{"compound": "K3Ag3P2", "space_group": "R-3m", "method": "DFT-HSE06", "E_form [eV/atom]": -0.37}